Calculated properties

## ordered TaAs0.5P0.5 (space group Imm2), under biaxial strain of -0.5% in the (001) plane
PET-OMat-S (machine-learned potential) results
strain energy: 0.870 meV/atom
mean in-plane stress σ_∥ (positive = tensile): -1.714 GPa

## B3 In2 P5 (space group Fmm2), 0.5 GPa
DFT-LDA results
calculated band gap: 0.00 eV

## Co5 Ge3 Ni2 Si1 (space group P-6m2)
PET-OMat-S (machine-learned potential) results
enthalpy of formation: -0.20 eV atom⁻¹

## Fe3AlSi (space group Pm-3m)
r²SCAN results
remark: doubtful
D(E) averaged from about 0.2 eV below to about 0.2 eV above E_F: 0.443 states/eV per atom
spin polarisation in the vicinity of the Fermi level: -31.14 %

## Cr1 N1 Si1 Ti1 (space group R3m), under biaxial strain of +2% in the (0001) plane
MACE-MPA-0 (machine-learned potential) results
strain energy: 6.345 meV/atom
mean in-plane stress σ_∥ (positive = tensile): 4.359 GPa

## NaLiV2Se4 (space group P2/m), -0.75% uniaxial strain along [001]
MACE-MPA-0 (machine-learned potential) results
strain energy: 0.167 meV/atom
uniaxial normal stress (compression negative): -0.353 GPa

## 4H-copper (space group P6_3/mmc), uniaxial strain ∥ [11-20]: +1.5%
PET-OMat-S (machine-learned potential) results
remark: without LO-TO splitting
highest optical phonon frequency at Γ: 246 1/cm

## Mg6 S7 Zn1 (space group R-3m), uniaxial strain ∥ [0001]: -0.75%
GGA-PBE results
mean strain normal to the load axis: 0.163 %